Calculated properties

PBEsol run on infinite-layer CaCuO2, +3% biaxial strain in the (100) plane finished: DOS within ~0.2 eV of EF = 0.179 states/eV per atom, mean magnitude of the group velocity on the Fermi surface = 6.630 10⁵ m/s, elastic strain energy = 13.17 meV/atom, ⟨σ∥⟩ (tension positive) = 6.021 GPa
HSE06+D3(BJ) run on InBiSe (P21/m) (remark: without LO-TO splitting) finished: highest-frequency Γ mode without LO–TO splitting = 219 1/cm
r²SCAN+rVV10 run on LuNi2P2 (P-3m1) finished: DOS within ~0.2 eV of EF = 0.740 states/eV per atom
GW (G0W0@r²SCAN) run on wurtzite MgSe (P63mc) finished: calculated smallest direct gap = 4.513 eV; vs measured: MgSe (zincblende, F-43m): band gap = 4.0 eV